Calculated properties

Task: estimate the r2SCAN ΔSCF result for an In atom (with a share of the trapped electrons; neighbours O at 2.16, 2.22, 2.23 and 2.26 Å; nearest metal Zn at 2.95 Å; 2.74 Å from the defect) at interstitial H (charge -1; as a hydroxyl; nearest metals In at 2.6 Å, In at 2.7 Å, In at 2.9 Å, Ga at 3.1 Å and In at 3.3 Å) in amorphous InGaZnO4 with a low mass density of 5.53 g cm⁻³ (remark: not checked against measurements; a learned potential made the glass; metals trap two of the electrons, and in HSE06 such forms are almost never as stable as charge +1; without the cell's charged background, about 0.2 eV higher per unit of positive charge).
Answer: ΔEB(In 3d) with respect to the pristine-film In average -0.33 eV

Task: estimate the HSE06 ΔSCF on r2SCAN geometries result for the (H_i + F_i) complex in bixbyite diindium trioxide (charge 0, atom: In with 5 O at 2.11 to 2.21 Å and 1 F at 2.14 Å, 2.1 Å from the defect) (remark: such values missed their lab check, which had only other elements).
Answer: indium 3d core-electron binding energy minus its value at the same site in the defect-free lattice 0.09 eV and In 3d XPS chemical shift vs. the mean of all indium sites in the defect-free crystal 0.11 eV